CoMnSn<sub>2</sub>Y<sub>2</sub> in P2<sub>1</sub>/m, no. 11 by r2SCAN meta-GGA => max. atomic moment 4.00 Bohr magnetons, saturation magnetization 0.00 T, magnitude of the spin polarization at the Fermi level 0.00 %, lowest energy among non-FM spin configurations, referenced to FM -81 meV per magnetic atom